Computed values

According to r²SCAN+rVV10, cubic MgAg(100)/tetragonal Cu₂WS₄(001) has a shortest nearest-neighbor distance across the interface of 2.48 Å and an interface dipole (ID) of -0.995 eV. At the r²SCAN+rVV10 level, Fm-3m Rh2P(100) on Pnma Sb2Se3(100) shows a shortest nearest-neighbor distance across the interface of 2.39 Å and an interface dipole (ID) of -0.00811 eV. At the r²SCAN+rVV10 level, TiSi₂(111) (Fddd)/B1 MgO(100) shows a shortest nearest-neighbor distance across the interface of 1.81 Å and an interface dipole (ID) of 1.59 eV. According to r²SCAN+rVV10, B2 ThTe(111)/monoclinic ZrO₂(110) has a shortest nearest-neighbor distance across the interface of 2.21 Å and an interface dipole (ID) of 0.529 eV. At the r²SCAN+rVV10 level, orthorhombic CuSe₂(010)/hexagonal ZnO(11-20) shows a shortest nearest-neighbor distance across the interface of 2.56 Å and an interface dipole (ID) of -0.472 eV. According to r²SCAN+rVV10, orthorhombic Y₃Ge₄(001)/hexagonal LiO(0001) has a shortest nearest-neighbor distance across the interface of 1.84 Å and an interface dipole (ID) of 1.09 eV. At the r²SCAN+rVV10 level, face-centered cubic Ac(100)/cubic SrSe(100) shows a shortest nearest-neighbor distance across the interface of 3.32 Å and an interface dipole (ID) of 0.519 eV. According to r²SCAN+rVV10, CsCl-type TbMg(110)/orthorhombic CsPbBr₃(010), lattice match 2 has a shortest nearest-neighbor distance across the interface of 2.68 Å and an interface dipole (ID) of -1.17 eV.